Computed values

crystal; symmetry; method; result
Sc6InYN8; R3m; PET-OMat-S+D3(BJ) (machine-learned potential); "C44 127.0 GPa; ν_H 0.215; longitudinal sound velocity v_l (polycrystalline) 8.542 km/s; transverse sound velocity v_t of the polycrystalline aggregate 5.147 km/s; θ_D from the mean sound velocity 744.4 K"
Hf3Zn2Sn; P4/mmm; PET-OMat-S (machine-learned potential); "C44 44.56 GPa; ν_H 0.351; longitudinal sound velocity v_l (polycrystalline) 3.613 km/s; transverse sound velocity v_t of the polycrystalline aggregate 1.731 km/s; θ_D from the mean sound velocity 215.9 K"
CaIrNiP2; I-4m2; MACE-MPA-0 (machine-learned potential); "C44 46.39 GPa; ν_H 0.289; longitudinal sound velocity v_l (polycrystalline) 4.400 km/s; transverse sound velocity v_t of the polycrystalline aggregate 2.395 km/s; θ_D from the mean sound velocity 320.5 K"
LaGaGe; P6/mmm; MACE-MPA-0 (machine-learned potential); "C44 48.25 GPa; ν_H 0.253; longitudinal sound velocity v_l (polycrystalline) 4.295 km/s; transverse sound velocity v_t of the polycrystalline aggregate 2.471 km/s; θ_D from the mean sound velocity 282.9 K"
Al1 Rh1 Ru1 Ta1; I-4m2; PET-OMAD-S (machine-learned potential); "C44 114.5 GPa; ν_H 0.313; longitudinal sound velocity v_l (polycrystalline) 5.542 km/s; transverse sound velocity v_t of the polycrystalline aggregate 2.892 km/s; θ_D from the mean sound velocity 395.4 K"
C3 Ta1 V2; P-6m2; SevenNet-l3i5 (machine-learned potential); "C44 122.5 GPa; ν_H 0.284; longitudinal sound velocity v_l (polycrystalline) 7.434 km/s; transverse sound velocity v_t of the polycrystalline aggregate 4.082 km/s; θ_D from the mean sound velocity 632.0 K"
Ta4Mo; R-3m; EAM (force field); "C44 69.93 GPa; ν_H 0.330; longitudinal sound velocity v_l (polycrystalline) 4.436 km/s; transverse sound velocity v_t of the polycrystalline aggregate 2.232 km/s; θ_D from the mean sound velocity 287.2 K"
Ga1 Ge1 Sb1 Se1; P3m1; DFT-LDA; "C44 19.82 GPa; ν_H 0.243"